CsSiSe3 in P-1 by WC => calculated min. direct gap 1.518 eV